Calculated properties

r2SCAN meta-GGA gives an In atom (neighbours O at 2.05, 2.06, 2.16, 2.25 and 2.42 Å; nearest metal Ga at 3.04 Å; 2.44 Å from the defect) at an O vacancy (charge +1; the missing O was bonded to 3 In; nearest metals In at 2.0 Å, In at 2.0 Å, In at 2.4 Å, Ga at 3.2 Å and In at 3.5 Å) in amorphous In-Ga oxide (In:Ga = 1:1) (remark: a learned potential made the glass; this form is never the stable one in HSE06) a net s spin on the atom (in its PAW sphere) of 0.007 electrons, a net p spin on the atom (in its PAW sphere) of 0.002 electrons and a net d spin on the atom (in its PAW sphere) of 0.001 electrons.
r2SCAN meta-GGA predicts that an In atom (neighbours O at 2.10, 2.10, 2.11, 2.19 and 2.20 Å; nearest metal In at 3.15 Å; 2.34 Å from the defect) at an O vacancy (charge +1; the missing O was bonded to 1 In, 2 Ga and 1 Zn; nearest metals Ga at 1.9 Å, Ga at 2.1 Å, In at 2.3 Å, Zn at 2.5 Å and Ga at 2.9 Å) in low-density a-InGaZnO4 (ρ = 4.75 g/cm³) (remark: a learned potential made the glass; this form is never the stable one in HSE06) has a net s spin on the atom (in its PAW sphere) of 0.006 electrons, a net p spin on the atom (in its PAW sphere) of 0.002 electrons and a net d spin on the atom (in its PAW sphere) of 0.002 electrons.
HSE06 on r2SCAN geometries predicts that a Ga atom (neighbours O at 1.82, 1.83 and 1.83 Å; nearest metal Ga at 2.61 Å; 4.83 Å from the defect) with the most spin in its sphere at an O vacancy holding one H (charge 0; as H on metal; the missing O was bonded to 3 Ga; nearest metals Ga at 1.7 Å, Ga at 1.8 Å, Ga at 2.4 Å, Ga at 3.0 Å and Ga at 3.2 Å) in amorphous Ga2O3 (remark: a learned potential made the glass; this form is never the stable one in HSE06) has a net s spin on the atom (in its PAW sphere) of 0.062 electrons, a net p spin on the atom (in its PAW sphere) of 0.098 electrons and a net d spin on the atom (in its PAW sphere) of 0.016 electrons.
r2SCAN meta-GGA predicts that a Zn atom (neighbours O at 1.85, 2.02 and 2.07 Å; H at 1.67 Å; nearest metal Ga at 2.75 Å; 1.67 Å from the defect) at interstitial H (charge 0; as H on metal; nearest metals Zn at 1.7 Å, Zn at 1.8 Å, Zn at 3.1 Å, Zn at 3.3 Å and Ga at 3.3 Å) in amorphous gallium-zinc oxide (1:5 Ga:Zn) (remark: a learned potential made the glass; the structure isn't a minimum in HSE06; this form is never the stable one in HSE06) has a net s spin on the atom (in its PAW sphere) of 0.002 electrons, a net p spin on the atom (in its PAW sphere) of 0.013 electrons and a net d spin on the atom (in its PAW sphere) of 0.036 electrons.
r2SCAN meta-GGA gives an O atom (neighbours Ga at 1.84 Å (which has 5 O), Zn at 1.89 Å (4 O), Zn at 1.90 Å (3 O); 2.58 Å from the defect) at an O vacancy holding two H (charge +1; as two H on metals; the missing O was bonded to 2 Ga and 2 Zn; nearest metals Ga at 2.0 Å, Zn at 2.0 Å, Zn at 2.3 Å, Ga at 2.4 Å and Ga at 3.3 Å) in amorphous gallium-zinc oxide (5:1 Ga:Zn) (remark: a learned potential made the glass; this form is never the stable one in HSE06) a net s spin on the atom (in its PAW sphere) of 0.003 electrons and a net p spin on the atom (in its PAW sphere) of 0.080 electrons.
r2SCAN meta-GGA predicts that an In atom (neighbours O at 2.09, 2.16, 2.19 and 2.32 Å; nearest metal Zn at 3.16 Å; 2.14 Å from the defect) with the most spin in its sphere at an O vacancy (charge +1; the missing O was bonded to 1 In and 3 Zn; nearest metals In at 2.1 Å, Zn at 2.2 Å, Zn at 2.5 Å, Zn at 2.7 Å and Zn at 3.3 Å) in amorphous mixed oxide of indium, gallium and zinc in the atomic proportions 3:1:1 (remark: a learned potential made the glass; it may ionize in a larger cell; this form is never the stable one in HSE06) has a net s spin on the atom (in its PAW sphere) of 0.119 electrons, a net p spin on the atom (in its PAW sphere) of 0.045 electrons and a net d spin on the atom (in its PAW sphere) of 0.002 electrons.
LAK on r2SCAN geometries predicts that an O atom (neighbours Zn at 1.96 Å (which has 3 O), Zn at 2.02 Å (4 O), In at 2.19 Å (6 O), Ga at 2.23 Å (6 O), In at 2.37 Å (4 O); 3.15 Å from the defect) at an O vacancy holding one H (charge 0; as H on metal; the missing O was bonded to 2 Ga and 1 Zn; nearest metals In at 1.9 Å, Zn at 2.2 Å, Ga at 2.7 Å, In at 3.0 Å and Ga at 3.1 Å) in amorphous In-Ga-Zn oxide (In:Ga:Zn = 1:1:2) (remark: a learned potential made the glass; it may ionize in a larger cell; this form is never the stable one in HSE06) has a net s spin on the atom (in its PAW sphere) of 0.011 electrons and a net p spin on the atom (in its PAW sphere) of 0.089 electrons.
LAK on r2SCAN geometries predicts that an O atom (neighbours Ga at 1.82 Å (which has 3 O), Zn at 1.97 Å (5 O), In at 2.04 Å (5 O); 3.41 Å from the defect) at an O vacancy holding one H (charge 0; as H on metal; the missing O was bonded to 1 In, 2 Ga and 1 Zn; nearest metals Ga at 1.7 Å, Ga at 1.9 Å, Zn at 1.9 Å, In at 2.6 Å and Ga at 3.2 Å) in amorphous mixed oxide of indium, gallium and zinc in the atomic proportions 1:3:6 (remark: a learned potential made the glass; this form is never the stable one in HSE06) has a net s spin on the atom (in its PAW sphere) of 0.003 electrons and a net p spin on the atom (in its PAW sphere) of 0.060 electrons.
r2SCAN meta-GGA predicts that an In atom (neighbours O at 2.07, 2.15, 2.21, 2.23, 2.23 and 2.25 Å; nearest metal Zn at 3.02 Å; 4.19 Å from the defect) at interstitial H (charge 0; as H on metal; nearest metals Zn at 1.7 Å, Zn at 2.8 Å, Ga at 2.9 Å, In at 3.2 Å and In at 3.3 Å) in amorphous mixed oxide of indium, gallium and zinc in the atomic proportions 2:1:2 (remark: a learned potential made the glass; the structure isn't a minimum in HSE06; this form is never the stable one in HSE06) has a net s spin on the atom (in its PAW sphere) of -0.001 electrons, a net p spin on the atom (in its PAW sphere) of 0.001 electrons and a net d spin on the atom (in its PAW sphere) of 0.001 electrons.
HSE06 on r2SCAN geometries predicts that a Ga atom (neighbours O at 1.82, 1.94 and 1.98 Å; nearest metal Ga at 2.89 Å; 1.78 Å from the defect) with the most spin in its sphere at an O vacancy (charge +1; the missing O was bonded to 3 Ga; nearest metals Ga at 1.8 Å, Ga at 2.3 Å, Ga at 2.7 Å, Ga at 2.9 Å and Ga at 3.0 Å) in amorphous indium-gallium oxide (1:2 In:Ga) (remark: a learned potential made the glass; it may ionize in a larger cell; this form is never the stable one in HSE06) has a net s spin on the atom (in its PAW sphere) of 0.170 electrons, a net p spin on the atom (in its PAW sphere) of 0.112 electrons and a net d spin on the atom (in its PAW sphere) of 0.005 electrons.
r2SCAN meta-GGA predicts that an O atom (neighbours Zn at 2.04 Å (which has 5 O), Zn at 2.08 Å (5 O), In at 2.13 Å (4 O), In at 2.18 Å (6 O); 2.88 Å from the defect) at an O vacancy (charge +1; the missing O was bonded to 3 In; nearest metals In at 2.1 Å, In at 2.3 Å, In at 3.0 Å, Zn at 3.4 Å and Zn at 3.4 Å) in amorphous mixed oxide of indium, gallium and zinc in the atomic proportions 3:1:2 (remark: a learned potential made the glass; it may ionize in a larger cell; this form is never the stable one in HSE06) has a net s spin on the atom (in its PAW sphere) of 0.005 electrons and a net p spin on the atom (in its PAW sphere) of 0.040 electrons.
LAK on r2SCAN geometries predicts that a Ga atom (neighbours O at 1.83, 1.83, 1.84 and 1.87 Å; nearest metal Ga at 3.00 Å; 4.42 Å from the defect) at an O vacancy (charge +1; the missing O was bonded to 1 In and 2 Ga; nearest metals In at 1.2 Å, Ga at 2.6 Å, Ga at 3.1 Å, Ga at 3.3 Å and Zn at 3.4 Å) in amorphous mixed oxide of indium, gallium and zinc in the atomic proportions 1:4:1 (remark: a learned potential made the glass; this form is never the stable one in HSE06) has a net s spin on the atom (in its PAW sphere) of 0.001 electrons, a net p spin on the atom (in its PAW sphere) of 0.001 electrons and a net d spin on the atom (in its PAW sphere) of 0.000 electrons.
LAK on r2SCAN geometries gives an O atom (neighbours Zn at 1.95 Å (which has 4 O), In at 2.11 Å (5 O), In at 2.15 Å (5 O), In at 2.22 Å (6 O); 3.22 Å from the defect) at an O vacancy (charge +1; the missing O was bonded to 2 In, 1 Ga and 1 Zn; nearest metals In at 1.9 Å, Zn at 2.2 Å, In at 2.4 Å, Ga at 2.6 Å and Ga at 3.7 Å) in amorphous mixed oxide of indium, gallium and zinc in the atomic proportions 2:3:1 (remark: a learned potential made the glass; it may ionize in a larger cell; this form is never the stable one in HSE06) a net s spin on the atom (in its PAW sphere) of 0.006 electrons and a net p spin on the atom (in its PAW sphere) of 0.045 electrons.
r2SCAN meta-GGA predicts that a Zn atom (neighbours O at 1.95, 2.02, 2.03 and 2.06 Å; nearest metal Zn at 3.02 Å; 4.21 Å from the defect) at an O vacancy (charge +1; the missing O was bonded to 1 Ga and 2 Zn; nearest metals Ga at 1.8 Å, Zn at 2.1 Å, Zn at 2.3 Å, Zn at 3.2 Å and Ga at 3.4 Å) in amorphous Ga-Zn oxide (Ga:Zn = 1:2) (remark: a learned potential made the glass; it may ionize in a larger cell; this form is never the stable one in HSE06) has a net s spin on the atom (in its PAW sphere) of 0.008 electrons, a net p spin on the atom (in its PAW sphere) of 0.003 electrons and a net d spin on the atom (in its PAW sphere) of 0.001 electrons.
HSE06 on r2SCAN geometries gives an O atom (neighbours Ga at 1.91 Å (which has 4 O), Ga at 1.93 Å (4 O), Zn at 2.07 Å (4 O), Zn at 2.24 Å (4 O); 2.84 Å from the defect) at an O vacancy (charge +1; the missing O was bonded to 1 Ga and 3 Zn; nearest metals Zn at 1.6 Å, Zn at 1.7 Å, Zn at 2.4 Å, Ga at 3.1 Å and Ga at 3.3 Å) in amorphous gallium-zinc oxide (1:1 Ga:Zn) (remark: a learned potential made the glass; this form is never the stable one in HSE06) a net s spin on the atom (in its PAW sphere) of 0.004 electrons and a net p spin on the atom (in its PAW sphere) of 0.027 electrons.
LAK on r2SCAN geometries gives an H atom (neighbours Zn at 1.63 Å (which has 3 O), Zn at 1.86 Å (3 O), In at 2.30 Å (5 O); nearest O at 2.76 and 2.89 Å; H at 1.98 Å) at an O vacancy holding two H (charge +1; as two H on metals; the missing O was bonded to 1 In and 3 Zn; nearest metals Zn at 1.9 Å, Zn at 2.1 Å, Zn at 2.2 Å, In at 2.4 Å and Zn at 3.0 Å) in amorphous indium-zinc oxide (1:3 In:Zn) (remark: a learned potential made the glass; the structure isn't a minimum in HSE06; this form is never the stable one in HSE06) a net s spin on the atom (in its PAW sphere) of 0.050 electrons.
LAK on r2SCAN geometries gives an In atom (neighbours O at 2.04, 2.17, 2.26, 2.28 and 2.29 Å; nearest metal In at 2.99 Å; 2.83 Å from the defect) at an O vacancy holding one H (charge 0; as H on metal; the missing O was bonded to 4 In; nearest metals In at 1.9 Å, In at 2.3 Å, Zn at 2.6 Å, In at 2.8 Å and In at 2.9 Å) in amorphous mixed oxide of indium, gallium and zinc in the atomic proportions 10:1:1 (remark: a learned potential made the glass; it may ionize in a larger cell; this form is never the stable one in HSE06) a net s spin on the atom (in its PAW sphere) of 0.049 electrons, a net p spin on the atom (in its PAW sphere) of 0.040 electrons and a net d spin on the atom (in its PAW sphere) of 0.010 electrons.
HSE06 on r2SCAN geometries gives a Zn atom (neighbours O at 1.89, 1.90 and 1.97 Å; nearest metal In at 2.97 Å; 1.92 Å from the defect) at an O vacancy (charge +1; the missing O was bonded to 3 In and 1 Zn; nearest metals Zn at 1.9 Å, In at 2.0 Å, In at 2.4 Å, In at 2.7 Å and Zn at 3.5 Å) in amorphous In-Ga-Zn oxide (In:Ga:Zn = 2:1:1) (remark: a learned potential made the glass; this form is never the stable one in HSE06) a net s spin on the atom (in its PAW sphere) of 0.012 electrons, a net p spin on the atom (in its PAW sphere) of 0.027 electrons and a net d spin on the atom (in its PAW sphere) of 0.013 electrons.
LAK on r2SCAN geometries predicts that an O atom (neighbours Zn at 1.94 Å (which has 4 O), Zn at 2.00 Å (4 O), Zn at 2.01 Å (4 O), Zn at 2.04 Å (4 O); 2.44 Å from the defect) at interstitial H (charge 0; as H on metal; nearest metals Zn at 1.7 Å, Zn at 1.8 Å, Zn at 2.9 Å, Zn at 3.2 Å and Zn at 3.2 Å) in amorphous In-Zn oxide (In:Zn = 1:5) (remark: a learned potential made the glass; this form is never the stable one in HSE06) has a net s spin on the atom (in its PAW sphere) of 0.007 electrons and a net p spin on the atom (in its PAW sphere) of 0.145 electrons.
HSE06 on r2SCAN geometries gives an In atom (neighbours O at 2.11, 2.14, 2.17, 2.26, 2.28 and 2.61 Å; nearest metal In at 3.22 Å; 4.19 Å from the defect) at an O vacancy (charge +1; the missing O was bonded to 4 In; nearest metals In at 2.2 Å, In at 2.2 Å, In at 2.3 Å, In at 2.7 Å and In at 3.8 Å) in amorphous mixed oxide of indium, gallium and zinc in the atomic proportions 4:1:1 (remark: a learned potential made the glass; it may ionize in a larger cell; this form is never the stable one in HSE06) a net s spin on the atom (in its PAW sphere) of 0.007 electrons, a net p spin on the atom (in its PAW sphere) of 0.001 electrons and a net d spin on the atom (in its PAW sphere) of 0.001 electrons.
HSE06 on r2SCAN geometries predicts that an H atom (neighbours Ga at 1.62 Å (which has 3 O), In at 2.01 Å (4 O); nearest O at 2.51 and 2.69 Å) at an O vacancy holding one H (charge 0; as H on metal; the missing O was bonded to 1 In, 1 Ga and 1 Zn; nearest metals Ga at 1.8 Å, In at 2.1 Å, Zn at 2.5 Å, Ga at 2.9 Å and Zn at 3.1 Å) in amorphous In-Ga-Zn oxide (In:Ga:Zn = 1:2:1) (remark: a learned potential made the glass; it may ionize in a larger cell; this form is never the stable one in HSE06) has a net s spin on the atom (in its PAW sphere) of 0.011 electrons.
r2SCAN meta-GGA predicts that an O atom (neighbours Zn at 2.02 Å (which has 4 O), In at 2.08 Å (5 O), In at 2.33 Å (4 O), In at 2.36 Å (6 O); 4.62 Å from the defect) at an O vacancy holding one H (charge 0; as H on metal; the missing O was bonded to 3 In and 1 Zn; nearest metals Zn at 1.9 Å, In at 2.5 Å, Zn at 2.6 Å, In at 2.6 Å and In at 2.8 Å) in amorphous In-Ga-Zn oxide (In:Ga:Zn = 5:1:6) (remark: a learned potential made the glass; the structure isn't a minimum in HSE06; it may ionize in a larger cell; this form is never the stable one in HSE06) has a net s spin on the atom (in its PAW sphere) of 0.008 electrons and a net p spin on the atom (in its PAW sphere) of 0.033 electrons.
HSE06 on r2SCAN geometries gives a Zn atom (neighbours O at 1.94, 1.97, 2.01 and 2.02 Å; nearest metal Ga at 3.17 Å; 5.7 Å from the defect) at an O vacancy holding one H (charge 0; as H on metal; the missing O was bonded to 1 In, 1 Ga and 2 Zn; nearest metals Ga at 1.6 Å, Zn at 1.9 Å, In at 2.6 Å, Zn at 2.6 Å and Zn at 3.6 Å) in amorphous mixed oxide of indium, gallium and zinc in the atomic proportions 1:3:2 (remark: a learned potential made the glass; it may ionize in a larger cell; this form is never the stable one in HSE06) a net s spin on the atom (in its PAW sphere) of 0.003 electrons, a net p spin on the atom (in its PAW sphere) of 0.002 electrons and a net d spin on the atom (in its PAW sphere) of 0.001 electrons.
HSE06 on r2SCAN geometries predicts that an O atom (neighbours In at 2.12 Å (which has 5 O), In at 2.22 Å (5 O), In at 2.24 Å (5 O), In at 2.50 Å (6 O); 3.56 Å from the defect) at an O vacancy holding one H (charge 0; as H on metal; the missing O was bonded to 3 In; nearest metals In at 2.1 Å, In at 2.5 Å, In at 2.5 Å, In at 3.3 Å and In at 3.6 Å) in amorphous In2O3 (remark: a learned potential made the glass; it may ionize in a larger cell; this form is never the stable one in HSE06) has a net s spin on the atom (in its PAW sphere) of 0.005 electrons and a net p spin on the atom (in its PAW sphere) of 0.044 electrons.